phonons alone in PBEsol, with the spins held in order, at 300 K run on Co4MnVGe2 (space group I41/amd) finished: phonon-limited electrical resistivity at 300 K = 207.81 uOhm cm, electron MFP for e-ph scattering ℓe-ph(300 K) = 2.3 nm
DFT-r2SCAN run on Mg8AgLu2LiS12 (space group F222) finished: ΔEf = -1.70 eV atom⁻¹
DFT-r2SCAN run on Sc3Ru4In (space group Im-3m) finished: ρ_calc = 8.32 g/cm^3, signed distance to the hull of all other phases (positive above) = 20 meV/atom, cohesive energy (E_coh) = 5.43 eV atom⁻¹, density of states at the Fermi energy = 0.79 per eV per atom
DFT-r2SCAN run on AlC2P (space group P-4m2) finished: atomic volume = 10.5 Å3/atom
DFT-HSE06 run on TaTiLuO6 (space group Pnc2) finished: calculated energy band gap = 5.27 eV
r2SCAN+U run on Ni11O18 (space group C2/m) finished: bulk modulus B0 = 76 GPa
r2SCANh run on CuTaO3 (space group R-3c) finished: ΔEf = -2.27 eV atom⁻¹
DFT-HSE06 run on VCrGaO4Cl (space group C2/m), temperature: 300 (remark: without scattering by spins) finished: lattice contribution to the thermal conductivity at 300 K, maximum over all directions (Boltzmann transport, HSE06) = 34.19 W/m·K, HSE06-BTE average κ_lat at 300 K with no isotope scattering = 17.40 W/m·K, BTE-calculated a-axis lattice thermal conductivity κL at T = 300 K at the HSE06 level = 10.56 W/m·K, phononic thermal conductivity κph parallel to the crystallographic b axis at 300 K from the BTE at the HSE06 level = 34.19 W/m·K, κL along c at 300 K (HSE06, phonon BTE) = 6.26 W/m·K
Boltzmann equation in PET-MAD, on a structure that the potential relaxed and DFT didn't run on TiGeO4 (space group I41md), temperature: 300 finished: MLIP-BTE ⟨κ_lat⟩ at 300 K = 8.92 W/m·K, lattice thermal conductivity (LTC) along the highest-LTC direction, MLFF-based BTE, 300 K = 10.64 W/m·K, lowest principal lattice thermal conductivity (LTC) at 300 K from a phonon BTE calculation with a machine learning potential (MLP) = 8.06 W/m·K, lattice thermal conductivity anisotropy ratio κ_max/κ_min at 300 K (BTE, machine-learned potential) = 1.32, mean phonon thermal conductivity κph at 300 K for isotopically pure material (Boltzmann transport, machine-learned force field) = 8.99 W/m·K, mean relative phonon linewidth at 300 K (BTE, machine-learning potential) = 3.31 %
DFT-r2SCAN run on Sc7MgS8 (space group Fm-3m) finished: net spin moment = 0.00 μB per atom
DFT-r2SCAN run on B2 MoTa(210) slab finished: surface energy per unit area = 3.25 J/m^2
Meep, on r2SCAN run on RhOsSrP2 (space group I-4m2) finished: polarization extinction ratio (PER) of the wire grid at 365 nm = 21.9 dB, wire-grid transmittance T at λ = 365 nm = 65 %
r2SCAN+rVV10 run on HgAs (space group P-3m1) finished: net spin moment = 0.00 μB per atom
r2SCAN+rVV10 run on Mg3GeSb4(BF4)4F18 (space group R-3) finished: calculated min. direct gap = 5.91 eV
r2SCAN with the coupling to phonons run on LiMg2B4 (space group R-3m), spin-orbit: if heavy finished: electronic heat capacity coefficient calculated with r2SCAN, after any correction for spin-orbit interaction = 7.99 mJ/(mol K²)
HSE06+D3 run on InSmS3 (space group Pnma) finished: atomic volume = 21.5 Å3/atom
DFT-r2SCAN run on W2VSi6(107) slab (space group I4/mmm) finished: electron work function = 4.62 eV
r2SCAN, Reuss's bound at 300 K run on CoYC (space group P42/mmc) finished: bulk modulus (Reuss bound) at 300 K calculated with r²SCAN = 128.9 GPa
DFT-r2SCAN run on Ti5HfAl2N9H2 (space group P3m1) finished: atomic volume = 9.8 Å3/atom
DFT-r2SCAN run on Bi4AlGaCs4 (space group P21/m) finished: atomic volume = 46.2 Å3/atom
DD-r2SCANH with spin-orbit coupling run on RuSi2Se2 (space group P21/c) finished: lowest direct band-to-band transition energy minus band gap in DD-r2SCANH = 0.15 eV
Boltzmann equation in the hybrid HSE06 run on VMg4O5 (space group P-3m1), temperature: 300 finished: HSE06 mean relative line width of the phonon modes at 300 K from the Peierls-Boltzmann equation = 0.98 %, relative coherence contribution to the lattice thermal conductivity at 300 K (BTE, HSE06) = 2.57 %
DFT-r2SCAN run on AlBeAsTe(01-15) slab (space group R3m) (remark: may be polar) finished: surface energy per unit area = 0.91 J/m^2
r2SCAN+U run on Mn2Rb4Cs2O5(110) slab (space group P42/mnm) (remark: may be polar) finished: surface energy per unit area = 0.32 J/m^2
DFT-r2SCAN run on Sn3LaKSe5 (space group R3m) finished: atomic volume = 30.1 Å3/atom
DFT-r2SCAN run on V2LaB6 (space group Immm) finished: ρ_calc = 5.63 g/cm^3, signed distance to the hull of all other phases (positive above) = 53 meV/atom, cohesive energy (E_coh) = 6.28 eV atom⁻¹, density of states at the Fermi energy = 0.43 per eV per atom
r2SCAN+rVV10 run on RhO2 (space group Pbcn) finished: intermediate principal plasma energy normalized to the largest = 0.91, α_sol (flat surface) = 62 %, daylight transmittance at a film thickness of 10 nm = 45 %, Q_LSP (−ε′/ε″) at 1550 nm = 0.03, 1550 nm reflectivity = 58 %, polarization-dependent reflectance difference (1550 nm) = 17 points
r2SCAN, for the best-conducting or the mean polarisation run on V2C (space group P42/mnm) (remark: above a zero of ε1 at 0.95 eV that is too damped to count) finished: lowest plasmon energy (best-conducting or mean polarization) = 10.72 eV
DFT-r2SCAN run on OsO2(101) slab (space group P42/mnm) finished: surface energy per unit area = 1.67 J/m^2
r2SCAN+U run on PtTi3O8 (space group P-421m), temperature: 300 finished: r2SCAN+U Boltzmann-transport lattice thermal conductivity κl along the highest-κ direction at 300 K = 8.59 W/m·K, average κL at 300 K without isotope scattering (r2SCAN+U, phonon BTE) = 6.98 W/m·K, Γ_4ph/Γ_total of heat-carrying phonons at 300 K (r2SCAN+U, BTE) = 8.1 %, mean free path at which the normalized cumulative κph reaches 0.5 at 300 K in r²SCAN+U BTE calculations = 27.2 nm, a-axis lattice thermal conductivity κ_lat at 300 K (r2SCAN+U, phonon BTE) = 8.59 W/m·K, b-axis κL at 300 K from the phonon BTE with r2SCAN+U = 8.59 W/m·K
r2SCAN+U run on NiLiO2 (space group I41/amd) finished: largest atom-resolved magnetic moment = 1.19 μB, saturation magnetic polarisation Js = 0.35 T, magnitude of the spin polarization at the Fermi level = 100 %
DFT-r2SCAN run on MgMnB4 (space group Pbam) finished: ΔEf = -0.29 eV atom⁻¹